{"compound": "polar orthorhombic (Pca21) ZrO2 with Sc on 6.25% of the cation sites and compensating vacancies on 1.56% of the O sites", "system": "clamped to the polar phase's (111) plane at 0% biaxial strain, in its own lowest orientation, one quasi-random Zr30Sc2O63 cell", "method": "DFT-LDA", "remark": "not checked against measurements", "calculated energy band gap (counting any defect levels) [eV]": 3.38}